DFT results

| Formula | Space group | Theory | Nearest neighbours (Ga–Te) [Å] | Nearest neighbours (In–Te) [Å] | Nearest neighbours (In–In) [Å] |
|---|---|---|---|---|---|
| In3GaTe4 | I-42m, tetragonal | r²SCAN+rVV10 | 2.66 | 2.81 | 3.48 |